Computed values

Task: estimate the ωB97X-D3(BJ) result for gaseous TiCl3(NHtBu) (name: (tert-butylamido)trichlorotitanium).
Answer: widest Cl–Ti–N angle 110 deg